HSE06 on r2SCAN geometries run on underdense amorphous InGaZnO4 of density 4.75 g/cm³, Ga atom (with a share of the trapped electrons; neighbours O at 1.85, 1.88 and 2.02 Å; nearest metal In at 2.88 Å; 1.4 Å from the defect) at an O vacancy (charge 0; the missing O was bonded to 2 In and 1 Ga; nearest metals Ga at 1.4 Å, In at 1.7 Å, In at 2.3 Å, Ga at 3.3 Å and Zn at 3.8 Å) (remark: such values missed their lab check; a learned potential made the glass) finished: nuclear quadrupole coupling constant C_Q of ⁷¹Ga = 26.2 MHz, ηQ = 0.35